{"formula": "Pt3Te2", "sg": "R32, rhombohedral", "xc": "r2SCAN+rVV10", "formation energy [eV/atom]": -0.2}